DFT results

## TaN(100) (cubic, clean, distorted), surface N atom (bonded to 4 Ta, and to B of the adsorbate; 0.2 Å above the adsorbate-free surface's top heavy atom) beside reacted B2H6 (rearranged), coverage 0.65 × 10¹⁴ cm⁻²
PBEsol ΔSCF on r²SCAN+rVV10 geometries results
remark: its lab check passed, but had no case like this; the thin slab distorts; the surface is metastable, as it has a lower form; the slab is probably too thin, so it may be 0.4 eV off; other products may be lower
N 1s BE (vs. E<sub>F</sub>, one-point calibration to experiment): 398.44 eV
XPS chemical shift of N 1s from the substrate component: -0.19 eV

## (2×2)-O_hcp/Ru(0001) at θ_O = 0.25, N atom (bonded to 2 C, and to Ru of the surface) of intact adsorbed pyridine, coverage 0.99 × 10¹⁴ cm⁻²
r²SCAN ΔSCF on r²SCAN+rVV10 geometries results
remark: its lab check passed, but had no case like this
N 1s BE (vs. E<sub>F</sub>, one-point calibration to experiment): 399.23 eV

## clean m-HfO<sub>2</sub>(-111), N atom (bonded to 2 C and Si, and to Hf of the surface) of intact adsorbed SiMe3(NMe2), coverage 0.76 × 10¹⁴ cm⁻²
r²SCAN ΔSCF on r²SCAN+rVV10 geometries results
remark: its lab check passed, but had no case like this
N 1s binding energy (referenced to the vacuum level of the adsorbate-free surface, calibrated to one measured line): 404.38 eV

## Si(100)-p(2×2) (clean, buckled dimers), N atom (bonded to N and C, and to Si of the surface) of intact adsorbed benzotriazole, coverage 0.85 × 10¹⁴ cm⁻²
r²SCAN ΔSCF on r²SCAN+rVV10 geometries results
remark: its lab check passed, but had no case like this; less sure, as electrons probably drifted into a level that the hole pulls down
N 1s binding energy (referenced to the vacuum level of the adsorbate-free surface, calibrated to one measured line): 406.05 eV

## AlN(10-10), with one OH on each top Al and one H on each top N, surface N atom (bonded to H and 3 Al; donating an H bond to O; 1.7 Å below the surface's top heavy atom; one of 6 alike)
r²SCAN ΔSCF on r²SCAN+rVV10 geometries results
remark: its lab check passed, but had no case like this; the surface is metastable, as it has a lower form
N 1s CEBE (vs. vacuum, calibrated to one measured line): 402.84 eV
XPS chemical shift of N 1s from the substrate component: 1.06 eV
N 1s BE shift from the substrate line (initial-state part only): 0.39 eV
N 1s final-state shift vs. the substrate line: 0.67 eV

## amorphous SiO2 with 4.1 OH per nm², N atom (in a molecule with no bond to the surface; bonded to 2 C and Sn; one of 3 alike) of intact adsorbed Sn(NMe2)4, coverage 0.69 per nm²
HSE06 ΔSCF on r²SCAN+rVV10 geometries results
remark: its lab check passed, but had no case like this; one small patch, and a learned potential made the glass; the surface is metastable, as it has a lower form; at best metastable, as a reacted form is lower
N 1s binding energy (referenced to the vacuum level of the adsorbate-free surface, calibrated to one measured line): 404.14 eV

## β-Si3N4(0001) with 6.0 NH2 and 6.0 NH per nm², N atom (in C6H18N3Zr; bonded to 2 C and Zr; accepting an H bond from N; one of 3 alike) of the adsorbed product of the step N-H* + Zr(NMe2)4 → N-Zr(NMe2)3* + HNMe2, coverage 0.67 per nm²
PBEsol ΔSCF on r²SCAN+rVV10 geometries results
remark: its lab check passed, but had no case like this; the product may have lower forms
N 1s binding energy (referenced to the vacuum level of the adsorbate-free surface, calibrated to one measured line): 401.39 eV
XPS chemical shift of N 1s from the substrate component: 0.84 eV

## Al<sub>0.25</sub>Ga<sub>0.75</sub>N capped with Si<sub>3</sub>N<sub>4</sub> on its polar surfaces, mean line of the regular N atoms inside the Al0.25Ga0.75N in a stack
HSE06 ΔSCF results
remark: one small model of the interface
binding energy E<sub>b</sub> of nitrogen 1s electrons from the top of the Al<sub>0.25</sub>Ga<sub>0.75</sub>N valence band, anchored to one experimental line: 395.01 eV

## amorphous HfO2 between TiN(001) electrodes, N atom (bonded to 5 Ti at 2.05 to 2.14 Å; in the electrode's outer plane) in a stack
LAK ΔSCF on r²SCAN geometries results
remark: atoms' shifts narrowly missed their lab check; one small model of the interface; the stack has a lower, rebuilt form
N 1s BE (vs. E<sub>F</sub>, calibrated to one measured line): 396.59 eV
ΔE<sub>B</sub>(N 1s) relative to the mean line inside the electrode: -0.47 eV

## OH-terminated amorphous Al<sub>2</sub>O<sub>3</sub> (7.2 OH nm⁻²), N atom (bonded to 2 H and N, and to Al of the surface) of intact adsorbed N2H4, coverage 0.90 × 10¹⁴ cm⁻²
r²SCAN ΔSCF on r²SCAN+rVV10 geometries results
remark: one small patch, and a learned potential made the glass; the surface is metastable, as it has a lower form
N 1s binding energy (referenced to the vacuum level of the adsorbate-free surface, calibrated to one measured line): 407.07 eV

## clean RuAl(110) surface, N atom (bonded to 2 C and Zr; N-C 1.43 Å, N-Zr 2.08 Å) of intact adsorbed Zr(NMe2)4, coverage 1.00 × 10¹⁴ cm⁻²
PBEsol ΔSCF on r²SCAN+rVV10 geometries results
remark: its lab check passed, but had no case like this
N 1s BE (vs. E<sub>F</sub>, one-point calibration to experiment): 398.21 eV

## gaseous tris(dimethylamino)phosphine (P(NMe2)3), N atom (bonded to 2 C and P; one of 3 alike), molecule in vacuo
HSE06 ΔSCF on r²SCAN+rVV10 geometries results
N 1s CEBE (vs. vacuum, calibrated to one measured line): 403.97 eV
ΔBE(N 1s) vs. gas-phase NH<sub>3</sub> (reference N bonded to 3 H): -1.55 eV

## anatase TiO<sub>2</sub>(001) hydroxylated to 4.7 terminal OH groups/nm², N atom (in C4H12N2Ti; bonded to 2 C and Ti) of the adsorbed product of the step O-H* + O-Ti(NMe2)3* → (O)2Ti(NMe2)2* + HNMe2 (earlier: Ti(NMe2)4 binds at O-H and loses NMe2 as HNMe2), coverage 0.78 × 10¹⁴ cm⁻²
r²SCAN ΔSCF on r²SCAN+rVV10 geometries results
remark: its lab check passed, but had no case like this; the real surface's full reconstruction is left out; the product may have lower forms
N 1s binding energy (referenced to the vacuum level of the adsorbate-free surface, calibrated to one measured line): 403.19 eV

## bare Cu(111) slab, N atom (bonded to C and N, and to Cu of the surface) of intact adsorbed 1,2,4-triazole, coverage 1.14 × 10¹⁴ cm⁻²
r²SCAN ΔSCF on r²SCAN+rVV10 geometries results
remark: its lab check passed, but had no case like this
N 1s BE (vs. E<sub>F</sub>, one-point calibration to experiment): 400.28 eV

## all-amorphous HfO<sub>2</sub>-on-InGa<sub>3</sub>Zn<sub>2</sub>O<sub>8</sub> stack, added N atom (bonded to 2 Ga at 1.86 to 1.88 Å, 1 Zn at 2.09 Å and 1 In at 2.16 Å; 6.2 Å into the amorphous InGa3Zn2O8 from the interface) at an O vacancy with added N (charge -1; 6.2 Å into the amorphous InGa3Zn2O8 from the interface) in a stack
HSE06 ΔSCF results
remark: atoms' shifts narrowly missed their lab check; one small model of the interface; includes a wider rearrangement of the stack
N 1s binding energy relative to the valence band maximum of amorphous InGa<sub>3</sub>Zn<sub>2</sub>O<sub>8</sub>, calibrated to one measured peak: 394.31 eV

## Mo(110) slab with a p(2×1) array of O adatoms in threefold-coordinated hollows (½ monolayer), N atom (in C9H17HfN2; bonded to 2 C and Hf) of reacted HfCp(NMe2)3 (split into C9H17HfN2 (on Mo and O) and C2H6N (on Mo)), coverage 0.89 × 10¹⁴ cm⁻²
r²SCAN ΔSCF on r²SCAN+rVV10 geometries results
remark: its lab check passed, but had no case like this; other products may be lower; the hole is probably overscreened in this small cell
N 1s BE (vs. E<sub>F</sub>, one-point calibration to experiment): 397.92 eV

## gaseous N,N'-di-tert-butylacetamidine (HtBu-amd), N atom (bonded to H and 2 C), molecule in vacuo
PBEsol ΔSCF on r²SCAN+rVV10 geometries results
N 1s CEBE (vs. vacuum, calibrated to one measured line): 404.62 eV
ΔBE(N 1s) vs. gas-phase NH<sub>3</sub> (reference N bonded to 3 H): -0.90 eV

## Ir(111)-(2×2) with 0.25 ML of O in fcc sites, N atom (bonded to 2 C and Hf; one of 2 alike) of intact adsorbed Hf(NMe2)4, coverage 0.98 × 10¹⁴ cm⁻²
r²SCAN ΔSCF on r²SCAN+rVV10 geometries results
remark: its lab check passed, but had no case like this
N 1s BE (vs. E<sub>F</sub>, one-point calibration to experiment): 397.39 eV

## nitrided SiO2 on Si(001), N atom (bonded to 3 Si at 1.72 to 1.80 Å; 0.4 Å into the amorphous SiO2 from the interface) in a stack
PBEsol ΔSCF on HSE06 geometries results
remark: atoms' shifts narrowly missed their lab check; one small model of the interface
E<sub>B</sub>(N 1s) relative to the Si VBM, calibrated with one experimental line: 397.93 eV

## TiN(001)/a-SiO<sub>2</sub>/TiN(001) (+1.7 O/nm²), N atom (bonded to 5 Ti at 2.10 to 2.20 Å; in the electrode's outer plane) in a stack
LAK ΔSCF on r²SCAN geometries results
remark: atoms' shifts narrowly missed their lab check; one small model of the interface
N 1s BE (vs. E<sub>F</sub>, calibrated to one measured line): 396.54 eV
ΔE<sub>B</sub>(N 1s) relative to the mean line inside the electrode: -0.62 eV

## gaseous (tert-butylimido)tris(dimethylamido)tantalum (Ta(NtBu)(NMe2)3), N atom (bonded to 2 C and Ta; one of 3 alike), molecule in vacuo
PBEsol ΔSCF on r²SCAN+rVV10 geometries results
remark: its lab check passed, but lacked some of these elements
N 1s CEBE (vs. vacuum, calibrated to one measured line): 403.34 eV
ΔBE(N 1s) vs. gas-phase NH<sub>3</sub> (reference N bonded to 3 H): -2.18 eV

## TiN(111), with a full layer of F in the places of the next N
PBEsol ΔSCF on r²SCAN+rVV10 geometries results
remark: its lab check passed, but had no case like this; an idealized termination
N 1s core-level binding energy of interior atoms in the bulk, relative to E<sub>F</sub> and calibrated against one experimental line: 397.43 eV

## OH-terminated amorphous InGaZnO<sub>4</sub> (6.9 OH nm⁻²), N atom (bonded to 3 Si; accepting an H bond from O) of intact adsorbed trisilylamine, coverage 0.86 × 10¹⁴ cm⁻²
PBEsol ΔSCF on r²SCAN+rVV10 geometries results
remark: its lab check passed, but had no case like this; one small patch, and a learned potential made the glass; the surface is metastable, as it has a lower form; at best metastable, as a reacted form is lower
N 1s binding energy (referenced to the vacuum level of the adsorbate-free surface, calibrated to one measured line): 402.28 eV